First-principles data

* Al (Fm-3m), Al-site In at the (111) ISF: RPBE on rescaled r2SCAN geometries (VASP) (remark: not checked against measurements) segregation energy at the site closest to the fault plane (negative = bound) -0.058 eV